First-principles data

Q: What does r2SCAN+D3(BJ) give for neutral Al on the In site (AlIn) in ScInAlN₃ (C2/c) (36-atom cell, from the pure elements)?
A: The formation energy is -2.72 eV.

Q: What does HSE06 give for a neutral Si-site vacancy (VSi) in LiTaRuSi (F4̄3m) (32-atom cell, from the pure elements) (remark: doubtful: it includes the strain energy of another functional's geometry)?
A: The formation energy is 5.68 eV.

Q: What does r²SCAN give for a neutral Zn-site vacancy (VZn) (site 4 of 4) in Mg₄Zn₄S₇Se (Pm) (32-atom cell, from the pure elements)?
A: The formation energy is 4.43 eV.

Task: estimate the r2SCAN+SOC result for a neutral C vacancy (next to 2 Hf and 4 Ti) in HfTi3C2 (P-3m1) (36-atom cell, from the pure elements) (remark: doubtful: it includes the strain energy of another functional's geometry).
Answer: formation energy 2.80 eV

Q: What does SevenNet-0 (machine-learned potential) give for a neutral interstitial C atom (Cᵢ) in La₃N₂S (P3̄m1) (24-atom cell, from the pure elements)?
A: The formation energy is 0.98 eV.

Task: estimate the HSE06 result for a neutral Co-site vacancy (VCo) in CoAsO₄ (Pnc2) (48-atom cell, from the pure elements).
Answer: formation energy 8.30 eV

Task: estimate the MACE-MPA-0+D3(BJ) (machine-learned potential) result for a neutral Ga vacancy in In4Ga3Sb7 (R3) (28-atom cell, from the pure elements).
Answer: formation energy 1.19 eV

Task: estimate the PBEsol result for neutral P on the Co site (PCo) in MnCoP₆ (C2/m) (32-atom cell, from the pure elements).
Answer: formation energy 1.79 eV